Simulation summary

crystal	space group	case	experimental value	method	remark	result
Li2MgGeTe4	I-4	+2% biaxial strain in the (001) plane, other dimensions held	-	GGA-PBEsol	-	E_strain 3.984 meV/atom; average in-plane stress (σxx + σyy)/2 (tensile > 0) 0.995 GPa
MoTaAs2	Imm2, No. 44	-	-	optPBE-vdW	-	average DOS within approximately ±0.2 eV of the Fermi level 0.381 states/eV per atom; average Fermi velocity 4.432 10⁵ m/s
HfZrTiSe5S	Cm	-	-	rVV10	-	maximum zone-centre vibrational frequency of the computational cell 296.0 cm^-1
MgPb4S3Se2	I4mm, No. 107	-	-	PET-OMat-S (machine-learned potential)	-	V/N 26.8 Å³ per atom
Pb3Mg2S3Se2	R-3m, No. 166	-	-	PET-MAD-S 1.6 (machine-learned potential)	without LO-TO splitting	top zone-centre optical mode 316 cm^-1
Pd4Si	Cmmm, No. 65	-	-	r²SCAN	without LO-TO splitting	top zone-centre optical mode 360 cm^-1
Zr3ON	R-3	-	-	BLYP	doubtful: it includes the strain energy of another functional's geometry	E_f -1.77 eV/atom
ordered RbNa0.5Li0.5Se	P-4m2, No. 115	-	-	r²SCAN	-	theoretical energy band gap 2.79 eV
Ru3WN4	P3m1, No. 156	lattice parameters set to WMo3N4 values	-	GGA-PBEsol	-	average DOS within approximately ±0.2 eV of the Fermi level 0.650 states/eV per atom
BiAgLi2F6	R3, No. 146	-	-	PBEsol+D3(BJ)	doubtful	mh* (harmonic average over directions) 5.853 m₀
MgSc2GeO6	R-3	-	-	r²SCAN	-	electron effective mass m* 1.75 m₀
CdPb4TeSe4	I4/m, No. 87	-	-	PET-MAD-S 1.6 (machine-learned potential)	doubtful: the cell and its end members may not have kept one structure	formation energy referenced to the I4/m phases of Pb4CdTe5 and Pb4CdSe5 9.103 meV/atom
GeSn2	P3m1	+4.5% uniaxial strain along [0001], other dimensions held	-	r²SCAN	-	average DOS within approximately ±0.4 eV of the Fermi level 0.141 states/eV per atom; E_strain 18.25 meV/atom; stress along the uniaxial loading direction (positive for tension) 3.911 GPa
9R-barium metasilicate	-	uniaxial [1-100] strain of -1.5%	unstrained BaSiO3 (orthorhombic, P212121): density = 4.399 g/cm³ (298 K)	r²SCAN	-	a 5.497 angstrom; cell parameter along the c axis 19.99 angstrom; mass per unit volume 6.036 g/cc; nearest-neighbor distance averaged over all atoms 1.999 angstrom; d_min(Si–first shell) 1.788 angstrom; largest Si–ligand distance in the first coordination shell 1.865 angstrom
BaSI	Immm, No. 71	-	-	r²SCAN	-	electron effective mass m* 0.80 m₀
CuLa2LiO2S2	P-4m2, No. 115	-	-	GGA-PBEsol	-	mh* (harmonic average over directions) 0.721 m₀; modulus of rigidity (Hill average) 46.05 GPa; Young's modulus (Voigt–Reuss–Hill average) 116.5 GPa; stiffness matrix element C11 174.9 GPa; stiffness matrix element C12 42.78 GPa